{"formula": "HfO2", "sg": "Pca21", "case": "Ti on Hf's site next to interstitial H, charge -3, spin 1, about C1 symmetry, nucleus: Hf with 7 O at 2.04 to 2.28 Å, 3.51 Å from the atom with the most spin", "xc": "DD-PBE0 on HSE06 geometries", "remark": "hardly checked against measurements for such a metal; the electron may be partly the host's own; the isotropic part lacks core polarization", "isotropic ¹⁷⁷Hf hyperfine coupling a [MHz]": 2.33, "axial ¹⁷⁷Hf hyperfine coupling b (A∥ = a + 2b) [MHz]": 0.13}